First-principles data

## Bi3BaO4SeI in Pm
Meep, on r²SCAN with the gap of HSE06 results
wire grid polariser extinction ratio (ER) at 248 nm: 54.8 dB
WGP transmittance T at λ = 248 nm: 40 %

## Ti3Ta4W12Ru4Os4Sn3 in Cmmm
Meep, on r²SCAN results
wire grid polariser extinction ratio (ER) at 248 nm: 36.0 dB
WGP transmittance T at λ = 248 nm: 47 %